α-cristobalite SiO2(101) with 4.9 NH2 per nm², etch step (*O)2SiF2 + HF(g) + HF(g) → (*O)SiF3 + *OH + HF(g) (HF breaking the Si-O back bond, with a second HF as the proton's relay; once the site has reacted with 1 HF), 1.63 nm² cell | r²SCAN+rVV10 (remark: the surface is metastable, as it has a lower form) | Δμ per cell along the outward normal (final minus initial surface, any gaseous product removed): 0.04 e Å
β-Si₃N₄(0001) slab covered with 6.0 Cl/nm² and 6.0 NH/nm², etch step (*N)2(*NH)SiCl + HCl(g) → (*N)(*NH)SiCl2 + *NH (HCl breaking the Si-N back bond (to *N)), simulation box with 1.50 nm² in-plane area | r²SCAN+rVV10 (remark: the saddle covers only a later part of the step; the saddle may be that of another motion) | change in surface-normal dipole per cell at the TS vs. the pre-reaction surface (outward positive): -0.14 e Å
(2×1)-reconstructed Si(100) surface with each dimer atom capped by a single F, etch step F(g) → F (on the site's own Si), with the surface's Si-Si parted (the first reaction of F• near the Si-Si dimer bond of (*Si)2(*SiF)SiF; biaxially strained by -2%), simulation box with 1.14 nm² in-plane area | r²SCAN+rVV10 | change in the slab's outward dipole per simulation cell from the unreacted surface to the products before desorption: -0.04 e Å
chlorine-passivated Si₀.₅Ge₀.₅(100)-2×1 surface with a single Cl bonded to every dimer atom, etch step (*Si)SiCl3 → *SiCl + SiCl2(g) (SiCl2 leaving; once the site has reacted with 2 HCl), at the Si that loses its 2.04 Å and 2.38 Å bonds, starting from Cl at 2.04, 2.04, 2.04 Å and Si at 2.38 Å, 1.22 nm² surface cell | r²SCAN+rVV10 (remark: includes the strain of a crowded layer; one random arrangement of the alloy) | change in surface-normal dipole per cell at the TS vs. the pre-reaction surface (outward positive): -0.02 e Å | q_Hirshfeld(reacting Cl, TS): -0.05 e
H-Ge(111) surface with each top Ge atom singly terminated, etch step (*Ge)GeCl3 + HCl(g) → *GeH + GeCl4(g) (HCl breaking the last Ge-Ge back bond), simulation box with 1.25 nm² in-plane area | r²SCAN+rVV10 | change in surface-normal dipole per cell at the TS vs. the pre-reaction surface (outward positive): -0.16 e Å | q_Hirshfeld(reacting Cl, TS): -0.20 e | q_Hirshfeld(reacting H, TS): -0.02 e | Δμ per cell along the outward normal (final minus initial surface, any gaseous product removed): 0.45 e Å
clean GaP(110) slab, reaction SbH3(g) → SbH2* + H* (dissociative adsorption; SbH2 goes to the Ga atom and H to the P atom) at two bonded surface atoms (bare Ga and bare P), simulation box cross-sectional area: 1.25 nm2 | r²SCAN+rVV10 | out-of-plane dipole moment change per cell from the starting surface to the transition state (outward positive): 0.22 e Å | change in the supercell's outward dipole moment upon forming the adsorbed products from the surface before the step: 0.01 e Å